Bi6O8S [R-3] / r²SCAN (remark: without LO-TO splitting) / highest zone-center phonon: 626 cm-1
MoCaSr2N4 [Pmn21] / r²SCAN (remark: without LO-TO splitting) / highest zone-center phonon: 854 cm-1
Zr2Ga [I4/mcm] / r²SCAN (remark: without LO-TO splitting) / highest zone-center phonon: 229 cm-1
SrP2O6 [P21/c] / r²SCAN (remark: without LO-TO splitting) / highest zone-center phonon: 1352 cm-1
IrLiK2Cl6 [P-3m1] / r²SCAN+rVV10 (remark: has imaginary modes; without LO-TO splitting) / highest zone-center phonon: 354 cm-1
beta-ZrF4 / r²SCAN (remark: without LO-TO splitting) / highest zone-center phonon: 663 cm-1
Cu2Mg2Sr3Sb4 [P-3m1] / r²SCAN+rVV10 (remark: without LO-TO splitting) / highest zone-center phonon: 260 cm-1
Ag2BaO2 [I41/amd] / r²SCAN (remark: without LO-TO splitting) / highest zone-center phonon: 518 cm-1